We ran RPBE on r2SCAN geometries on substitutional tantalum on the titanium site in Ti3SiC2 (P63/mmc, no. 194) (the lowest of the inequivalent sites) (remark: not checked against measurements) and found that its defect formation energy of dissolved Ta, chemical potentials fixed by bulk Ta and bulk Ti is 0.06 eV. When one Kr atom in amorphous-phase TiSi2O6 (at one cell's lowest site, centred 3.05 Å from the nearest atom of the undisturbed glass, closest contact Kr to O 3.16 Å) is calculated with rev-vdW-DF2 on r2SCAN+rVV10 geometries (remark: not checked against measurements; a learned potential made the glass), the energy of solution from the gas phase (negative if energetically favourable) is -0.21 eV.